Computed values

CAM-B3LYP+SOC gives Pb₄Sn₂Se₅Te (space group P3m1, No. 156) (at 8 GPa) an atomic volume of 27.1 Å^3/atom.

rVV10 predicts that C₈H₉N₃O₂Se₂ (space group P-1, No. 2) has an atomic volume of 10.7 Å^3/atom.

DFT-r2SCAN predicts that Lu₂NiIrAl₄ (space group Amm2, No. 38) ((010) plane strained biaxially by +1.5%) has an atomic volume of 17.8 Å^3/atom.

PET-OMat-S (machine-learned potential) predicts that HgZn₄S₃Se₂ (space group Imm2, No. 44) ((100) plane strained biaxially by -1.2%) has an atomic volume of 22.5 Å^3/atom.